First-principles data

Fm-3m Rh(100) on I41/a SrWO4(001) by r²SCAN+rVV10 with HSE06 band edges (remark: this method failed a lab check: a barrier's change between two metals on one substrate) => electron Schottky barrier 2.00 eV, hole Schottky barrier 3.95 eV